[ωB97X-D3(BJ)] transition state of the gas-phase abstraction Ti(CH3)2Cp2 + H → Ti(CH2)(CH3)Cp2 + H2, doublet reaction channel: modulus of the imaginary frequency ω‡ = 1328 cm^-1, net Hirshfeld charge on the first reactant moiety = 0.04 e, total spin population on the atoms of the first reactant = 0.59
[ωB97X-D3(BJ)] transition state of the gas-phase ligand exchange Hf(N(CH3)2)4 + SiH2I2 → Hf(N(CH3)2)3I + SiH2IN(CH3)2, via the spin-singlet route: modulus of the imaginary frequency ω‡ = 42 cm^-1, net Hirshfeld charge on the first reactant moiety = 0.38 e
[ωB97X-D3(BJ)] transition state of the gas-phase ligand exchange Al(CH3CH(CH3)O)(CH3)2 + GeH4 → AlH(CH3)2 + GeH3OCH(CH3)2, via the spin-singlet route: modulus of the imaginary frequency ω‡ = 244 cm^-1, additional inter-reactant Al–Ge bond distance = 2.88 Å, MBO of the extra Al–Ge bond between the two reactants = 0.18, net Hirshfeld charge on the first reactant moiety = -0.02 e
[ωB97X-D3(BJ)] transition state of the gas-phase ligand exchange Rh(acac)(cod) + SiH2I2 → Rh(cod)I + SiH2IOC(CH3)(CHC(CH3)(O)), singlet path; acac: acetylacetonate, cod: 1,5-cyclooctadiene: modulus of the imaginary frequency ω‡ = 61 cm^-1, net Hirshfeld charge on the first reactant moiety = 0.25 e